Calculated properties

Crystal	Space group	Method	Result
CaGa2As2	R-3m	r2SCAN meta-GGA	CBM effective mass 0.23 m₀
Hf4PdC3	R-3m	r2SCAN meta-GGA	absorption cross section per unit volume of a small sphere in water from 400 to 700 nm 18 μm²/μm³; absorption cross section per unit volume of a small sphere in water from 700 to 1350 nm 6.1 μm²/μm³